When K2ZnSe2 [Ibam] is calculated with r2SCAN+rVV10, the ΔH<sub>f</sub> is -1.23 eV per atom.
When Ta<sub>5</sub>Mo<sub>2</sub> [C2/m] is calculated with r2SCAN meta-GGA, the ΔH<sub>f</sub> is -0.14 eV per atom.
When Ag2CdSnTe4 [I-4] is calculated with r2SCAN+rVV10, the ΔH<sub>f</sub> is -0.23 eV per atom.
When Zr<sub>36</sub>H [P3m1] (spin-unpolarized) is calculated with r2SCAN meta-GGA, the ΔH<sub>f</sub> is 0.00 eV per atom.
When Sn(PO<sub>4</sub>)F [C2/c] is calculated with r2SCAN meta-GGA, the ΔH<sub>f</sub> is -2.29 eV per atom.
We ran HSE06 hybrid DFT on TlFeO3 [Pnma] and found that its ΔH<sub>f</sub> is -1.12 eV per atom.
We ran HSE06+D3 on silicon monoselenide (SiSe) [Pnma] and found that its ΔH<sub>f</sub> is -0.06 eV per atom.
We ran r2SCAN meta-GGA on Nb<sub>4</sub>VZnSb<sub>2</sub> [I4/mcm] and found that its ΔH<sub>f</sub> is -0.29 eV per atom.
We ran HSEsol on KAg7Ga8Te8S8 [P1] and found that its ΔH<sub>f</sub> is -0.51 eV per atom.
When Y<sub>3</sub>Sn<sub>4</sub> [Cmcm] is calculated with r2SCAN meta-GGA, the ΔH<sub>f</sub> is -0.75 eV per atom.
When Ba<sub>2</sub>Ag<sub>5</sub>Sn<sub>3</sub> [P4mm] is calculated with r2SCAN+rVV10, the ΔH<sub>f</sub> is -0.36 eV per atom.
When Nb<sub>4</sub>O<sub>5</sub> [P4<sub>2</sub>/nmc] is calculated with r2SCAN+rVV10, the ΔH<sub>f</sub> is -2.46 eV per atom.
When SmCuAl [P-62m] is calculated with r2SCAN meta-GGA, the ΔH<sub>f</sub> is -0.45 eV per atom.
When Sc<sub>3</sub>Ni<sub>2</sub>Ga<sub>9</sub> [Immm] is calculated with r2SCAN meta-GGA, the ΔH<sub>f</sub> is -0.54 eV per atom.
When Rb3Ge4 [P-4] is calculated with r2SCAN meta-GGA, the ΔH<sub>f</sub> is -0.14 eV per atom.
We ran r2SCAN+rVV10 on ζ-Ti<sub>4</sub>N<sub>3</sub> and found that its ΔH<sub>f</sub> is -1.82 eV per atom.